Compound	Case	Functional	Remark	Electronic reaction energy [eV]	Reaction free energy with each gas at 1 bar (200 °C) [eV]	Reaction free energy with each gas at 1 bar (300 °C) [eV]	Reaction free energy with each gas at 1 bar (400 °C) [eV]
reaction Cu(hfac)(vtms)(g) + 3/2 [AlCl3]2(g) + 7/2 H2(g) → CuAl2(s) + Al(hfac)Cl2(g) + vtms(g) + 7 HCl(g)	hfac: hexafluoroacetylacetonate, vtms: vinyltrimethylsilane, SiC5H12	optB88-vdW//rev-vdW-DF2	this method missed its lab check, putting depositions too far uphill	7.06	4.77	4.30	3.84